* CaTiO3 (space group R3c): r²SCAN+U net magnetic moment μ 0.00 μB/atom
* Pb2Th5O12 (space group C2/m): DFT (PBEsol) crystal density 9.66 g cm⁻³
* Na2MnTe2 (space group #72): r²SCAN+rVV10 formation energy -0.93 eV/atom
* Cs2CuNbSe4 (space group #70): DFT (PBE) crystal density 4.30 g cm⁻³, ΔE vs. competing phases -37 meV per atom, E_coh per atom 3.81 eV/atom